According to GFN1-xTB (tight binding), ordered Si0.5Sn0.5 (space group #221) has a relative energy E_rel (reference: P-3m1 structure) of -68.64 meV atom⁻¹.
According to SevenNet-l3i5 (machine-learned potential), Sn2Si2CGe3 (space group #38) (under uniaxial strain of +1.5% in the [010] direction) (remark: doubtful: it relaxed to a cell whose proportions differ from the given one's by over 8%) has a volume of 22.1 Å^3/atom.